Simulation summary

r2SCAN meta-GGA gives a Zn atom (bonded to 3 O and 1 H; to 4 O without the defect; 1.79 Å from the defect) at an O vacancy holding one H (charge +1; as H on metal; the missing O was bonded to 1 In, 1 Ga and 1 Zn; nearest metals Ga at 1.9 Å, Zn at 1.9 Å, In at 2.2 Å, Ga at 3.5 Å and Ga at 3.5 Å) in amorphous InGaZnO$_4$ cooled from the melt at 3 K/ps (remark: not checked against measurements; a learned potential made the glass; without the cell's charged background, about 0.2 eV higher per unit of positive charge; with the core hole its sign may differ) an initial-state Zn 1s binding-energy shift (relative to its element's mean in the defect-free film) of 0.87 eV and an initial-state Zn 1s binding-energy shift (relative to the same atom without the defect) of 1.12 eV.